Within PBE0, an Y–F defect pair (Y_Ca–F_i) in fluorite CaF2 (remark: the host may rearrange around Y_Ca–F_i(-2); the host may rearrange around Y_Ca(-1)) is found to have a complex binding energy (energy released on pairing) for (Y_Ca–F_i)′′ formed from Y_Ca′ + F_i′ of -0.17 eV.